Q: What does GGA-PBEsol give for Sc3In2Al2N7 (R3m)?
A: The m_h* (harmonic average over directions) is 0.618 m₀.

Task: estimate the DFT-LDA result for C6H5ClN2 (P-1) (remark: doubtful).
Answer: m_h* (harmonic average over directions) 3.905 m₀

Q: What does GGA-PBEsol give for MgZnO2 (P3m1) (remark: doubtful)?
A: The m_h* (harmonic average over directions) is 0.742 m₀.

Q: What does GGA-PBEsol give for MgCdZn4Se6 (P3m1) (ε_[1-100] = -2.25%, uniaxial)?
A: The m_h* (harmonic average over directions) is 0.345 m₀, the E_strained − E_unstrained is 2.516 meV per atom and the σ (uniaxial, tension positive) is -1.417 GPa.

Task: estimate the LMBJ result for Sr2AuAsO6 (C2/m) ((010) biaxial strain, ε = -1.5%) (remark: doubtful).
Answer: m_h* (harmonic average over directions) 2.985 m₀

Task: estimate the GGA-PBEsol result for AgAlO2 (P63/mmc) (+4.5% shear strain between [0001] and [11-20]) (remark: doubtful: two programs disagree under PBEsol).
Answer: m_h* (harmonic average over directions) 4.939 m₀

Q: What does r²SCAN give for Sn2Pb3STe4 (C2/m)?
A: The m_h* (harmonic average over directions) is 0.093 m₀.

Q: What does r²SCAN give for MgInGaTe4 (I-4)?
A: The m_h* (harmonic average over directions) is 0.300 m₀.